DFT results

The recoil ejection of Si(CH3)3 from the surface of TMS-capped α-cristobalite SiO2(101) with 2.4 nm⁻² OSi(CH3)3 and 2.4 nm⁻² OH (T = 0 K, supercell area 1.63 nm², one trajectory following a 9.128 eV outward normal recoil of the whole Si(CH3)3 species, with its Si atom 2.25 Å deeper than the topmost atom and 1 Si–O bond to the surface) was studied in r²SCAN molecular dynamics, where its E_kin,⊥(Si(CH3)3) at t = 11.8 fs equals 7.38 eV, its E_kin,⊥(Si(CH3)3) at t = 23.8 fs equals 5.38 eV, its E_kin,⊥(Si(CH3)3) at t = 37.3 fs equals 3.79 eV, its E_kin,⊥(Si(CH3)3) at t = 55.3 fs equals 2.61 eV, its E_kin,⊥(Si(CH3)3) at t = 74.8 fs equals 1.96 eV and its E_kin,⊥(Si(CH3)3) at t = 98.8 fs equals 1.62 eV.